Computed values

## diamond cubic silicon (Fd-3m, #227), substitutional tantalum atom, charge 0, spin 1/2, about D2d symmetry, nucleus: Si with 3 Si at 2.35 Å and 1 Ta at 2.51 Å, 2.51 Å from the atom with the most spin, mean of 4 alike
hybrid DFT (HSE06) results
remark: the isotropic part lacks core polarization
isotropic ²⁹Si hyperfine coupling a: 29.5 MHz
axial ²⁹Si hyperfine coupling b (A∥ = a + 2b): 0.99 MHz